First-principles data

Formula, Space group, Functional, Result
monoclinic TlInCl6, "C2, No. 5", HSE06+D3, shear modulus (Hill average) 5.51 GPa; Young's modulus (Hill average) 13.73 GPa; energy of mixing from InCl3 and TlCl3 in the C2/m structure 0.553 meV/atom; Poisson's ratio (Hill average) 0.247
orthorhombic Hf4Zr2GaSb2, "Amm2, No. 38", PET-MAD-S 1.6 (machine-learned potential), shear modulus (Hill average) 50.80 GPa; Young's modulus (Hill average) 131.9 GPa; highest zone-centre vibration of the computed cell 259.7 cm⁻¹; energy of mixing from Hf6GaSb2 and Zr6GaSb2 in the P-62m structure -30.09 meV/atom; Poisson's ratio (Hill average) 0.298; longitudinal speed of sound in a polycrystal 4.125 km/s
monoclinic ordered Hf2Zr0.75Ti0.25N, "C2/m, No. 12", PET-MAD-S 1.6 (machine-learned potential), shear modulus (Hill average) 66.54 GPa; Young's modulus (Hill average) 170.8 GPa; highest zone-centre vibration of the computed cell 554.4 cm⁻¹; energy of mixing from Hf2TiN and Hf2ZrN in the Immm structure 15.64 meV/atom; Poisson's ratio (Hill average) 0.283; longitudinal speed of sound in a polycrystal 4.494 km/s
Sc3Ru3BP2, P-62m, SevenNet-0 (machine-learned potential), shear modulus (Hill average) 52.71 GPa; Young's modulus (Hill average) 144.2 GPa; elastic constant C11 267.8 GPa; elastic constant C12 189.1 GPa; elastic constant C13 146.8 GPa; elastic constant C33 193.4 GPa
rhombohedral Zr2TaMoC4, "R3m, No. 160", SevenNet-l3i5 (machine-learned potential), shear modulus (Hill average) 141.3 GPa; Young's modulus (Hill average) 361.5 GPa; elastic constant C11 458.0 GPa; elastic constant C12 173.3 GPa; elastic constant C13 198.7 GPa; elastic constant C33 396.2 GPa
trigonal YInSnBr6, "P312, No. 149", PET-OMAD-S (machine-learned potential), shear modulus (Hill average) 4.15 GPa; Young's modulus (Hill average) 11.38 GPa; elastic constant C11 26.82 GPa; elastic constant C12 18.81 GPa; elastic constant C13 11.05 GPa; elastic constant C33 13.59 GPa
tetragonal Sc4HfN4, "I4/m, No. 87", PET-OMat-S (machine-learned potential), shear modulus (Hill average) 118.8 GPa; Young's modulus (Hill average) 286.7 GPa; elastic constant C11 323.1 GPa; elastic constant C12 71.12 GPa; elastic constant C13 95.31 GPa; elastic constant C33 296.7 GPa
Li2ZnSi, F-43m, SevenNet-l3i5 (machine-learned potential), shear modulus (Hill average) 21.75 GPa; Young's modulus (Hill average) 57.74 GPa; elastic constant C11 68.87 GPa; elastic constant C12 49.28 GPa; elastic constant C44 36.79 GPa; Poisson's ratio (Hill average) 0.328
tetragonal IrPb4, "P4/nbm, No. 125", PET-MAD-S 1.6 (machine-learned potential), shear modulus (Hill average) 19.85 GPa; Young's modulus (Hill average) 51.99 GPa; elastic constant C11 85.14 GPa; elastic constant C12 40.30 GPa; elastic constant C13 28.07 GPa; elastic constant C33 58.69 GPa
orthorhombic BaSrNiO4, "Cmcm, No. 63", PET-OMat-S (machine-learned potential), shear modulus (Hill average) 41.86 GPa; Young's modulus (Hill average) 108.4 GPa; highest zone-centre vibration of the computed cell 463.2 cm⁻¹; energy of mixing from Ba2NiO4 and Sr2NiO4 in the I4/mmm structure 15.60 meV/atom; Poisson's ratio (Hill average) 0.294; longitudinal speed of sound in a polycrystal 5.027 km/s
monoclinic Mg2Zn3CdSe4Te2, "Cm, No. 8", MACE-MPA-0 (machine-learned potential), shear modulus (Hill average) 17.91 GPa; Young's modulus (Hill average) 47.38 GPa; highest zone-centre vibration of the computed cell 273.9 cm⁻¹; energy of mixing from MgZn2Se2Te and MgCd2Se2Te in the Cmc21 structure 11.97 meV/atom; Poisson's ratio (Hill average) 0.323; longitudinal speed of sound in a polycrystal 3.857 km/s
rhombohedral Ba3Be3AsP2H3, "R3, No. 146", HSE06, shear modulus (Hill average) 45.99 GPa; Young's modulus (Hill average) 109.8 GPa; energy of mixing from BaBePH and BaBeAsH in the P3m1 structure 0.046 meV/atom; Poisson's ratio (Hill average) 0.194; longitudinal speed of sound in a polycrystal 5.145 km/s; transverse speed of sound in a polycrystal 3.170 km/s